Computed values

Calculations on the (11-20) surface of TaWMo2C4 [P3m1] (4.4 Å film) with r2SCAN yield a calculated band gap of 0.00 eV.
Calculations on Ti4In3 [No. 176] with r2SCAN yield a lattice constant a of 8.009 Å, a lattice constant c of 4.783 Å, a density of 6.699 g/cm³, a mean distance to the nearest neighbour of 2.826 Å and a shortest distance between two atoms of 2.803 Å.
With HSE06, we obtain for MgCdZnS3(10-10) [No. 186] (10.3 Å film) an electron affinity of 3.86 eV.
Calculations on a neutral Y vacancy (site 2 of 2) in Y3Sc4N7 [Immm] (28-atom cell) with r2SCAN (remark: doubtful: the moment doesn't fit the electron count, so bands are partly filled on this k-mesh) yield a net spin moment of the cell of 2.354 μB and a largest spin moment on one atom of 0.477 μB.